Computed values

| Compound | Space group | System | Method | Remark | Result |
|---|---|---|---|---|---|
| monoclinic HfO2 | P21/c | Lu on Hf's site next to a vacancy of O, in its lowest form at each charge | HSE06 | the supercell may bias an open shell's anisotropy; its two charges lie on unlike sites or axes; not checked against measurements | transition level above the valence band top at a hydrostatic volume change of -1.5% (0/-1) 4.547 eV; transition level above the valence band top at a hydrostatic volume change of +1.5% (0/-1) 4.501 eV; transition level above the valence band top at -2% biaxial strain in the (001) plane (0/-1) 4.695 eV; transition level above the valence band top at +2% biaxial strain in the (001) plane (0/-1) 4.391 eV; transition level above the valence band top at -1% strain under uniaxial stress along [100] (0/-1) 4.565 eV; transition level above the valence band top at +1% strain under uniaxial stress along [100] (0/-1) 4.480 eV |
| hydroxylated α-cristobalite SiO$_2$(101) (single silanols, 4.9 OH/nm²) | - | band of the antisymmetric deformation of CH3 bonded to Hf (mixed with the bend of CH bonded to two C and Hf; 2 modes per cell) at the reacting site after the step O-H* + Hf(MeCp)2Me(OMe) → O-Hf(MeCp)Me(OMe)* + MeCpH, in-plane cell area of 1.6 nm² | PBEsol | not checked against measurements; the product may have lower forms | infrared intensity (per cell, field normal to the surface) 1.8 km/mol |